Simulation summary

W6PbGe2P3 [Cmm2]; PBEsol; formation enthalpy: 0.02 eV atom⁻¹
rhombohedral Bi6WO12 [R-3, #148]; LDA (remark: doubtful: it includes the strain energy of another functional's geometry); formation enthalpy: -1.76 eV atom⁻¹